{"compound": "Ti₀.₈₈₁Sn₀.₁₁₉O₂", "space_group": "P4₂/mnm", "system": "random-alloy phase", "method": "HSE06", "calculated band gap [eV]": 3.54}
{"compound": "In0.967B0.033N", "space_group": "P63mc", "system": "random alloy", "method": "HSE06", "calculated band gap [eV]": 0.75}
{"compound": "zircon-type dysprosium chromate", "method": "r2SCAN", "remark": "4f levels left out", "calculated band gap [eV]": 0.00}
{"compound": "MnTl₂Br₂Cl₂", "space_group": "C2/m", "method": "r2SCAN+U+rVV10", "calculated band gap [eV]": 3.05}
{"compound": "anorpiment (As2S3)", "space_group": "P-1", "method": "r2SCAN+rVV10", "calculated band gap [eV]": 2.03, "experimental value": "As2S3 (amorphous): optical gap 2.34 eV (optical absorption)"}
{"compound": "YbNi2B2C", "space_group": "I4/mmm", "method": "r2SCAN", "calculated band gap [eV]": 0.00, "experimental value": "band gap 0 eV (a metal, no gap)"}
{"compound": "Hf₃NbC₄ (hafnium niobium carbide)", "space_group": "R3̄m", "method": "r2SCAN", "calculated band gap [eV]": 0.00}
{"compound": "CdSiAs0.214P1.786", "space_group": "I-42d", "system": "random alloy", "method": "HSE06", "calculated band gap [eV]": 1.95}
{"compound": "Gd₀.₁₂₅Y₀.₈₇₅TiO₃", "space_group": "Pnma", "system": "random-alloy phase", "method": "HSE06", "calculated band gap [eV]": 2.15}
{"compound": "Mn₀.₅Pb₀.₅Se", "space_group": "Fm3̄m", "system": "random-alloy phase", "method": "HSE06", "calculated band gap [eV]": 1.50}
{"compound": "YCoB (yttrium cobalt boride)", "space_group": "P4/nmm", "method": "r2SCAN+rVV10", "calculated band gap [eV]": 0.00}
{"compound": "Al₀.₇₅V₁.₂₅O₃", "space_group": "C2/c", "system": "random-alloy phase", "method": "HSE06", "calculated band gap [eV]": 2.47}
{"compound": "In0.927La0.073P", "space_group": "F-43m", "system": "random alloy", "method": "HSE06", "calculated band gap [eV]": 1.45}
{"compound": "GdSc₀.₅Ti₀.₅O₃", "space_group": "Pnma", "system": "random-alloy phase", "method": "HSE06", "calculated band gap [eV]": 2.33}
{"compound": "Ba5In2Bi5", "space_group": "C2/m", "method": "r2SCAN+rVV10", "calculated band gap [eV]": 0.00}
{"compound": "CaTi₀.₇₅V₀.₂₅O₃", "space_group": "Pnma", "system": "random-alloy phase", "method": "HSE06", "calculated band gap [eV]": 2.40}